Simulation summary

transition state for the gas-phase protolysis reaction SiHCl$_3$ + (CH$_3$)$_3$CNH$_2$ → SiHCl$_2$NHC(CH$_3$)$_3$ + HCl, on the singlet potential energy surface; ωB97X-D3(BJ); r_Si–Cl (breaking bond): 3.00 Å; Mayer bond order of the scissile silicon–chlorine bond: 0.24; r_H–N (breaking bond): 1.10 Å; Mayer bond order of the scissile hydrogen–nitrogen bond: 0.69; Si-N distance (forming bond): 1.82 Å; Mayer bond order of the incipient Si···N bond: 0.89
reactant complex of the gas-phase oxidative addition NbCp(CO)3 + SiH2Cl2 → Nb(SiH2Cl)CpCl(CO)3, total electron spin 0; ωB97X-D3(BJ); interatomic distance R(Si-Cl) for the bond cleaved during the reaction: 2.09 Å; Mayer bond index of the Si-Cl bond that the reaction cleaves: 1.09; distance between the Nb and Si atoms that become bonded in the reaction: 2.59 Å; Mayer bond order for the niobium–silicon bond established in the course of the reaction: 0.71; distance between the Nb and Cl atoms that become bonded in the reaction: 3.85 Å; Mayer bond order for the niobium–chlorine bond established in the course of the reaction: 0.03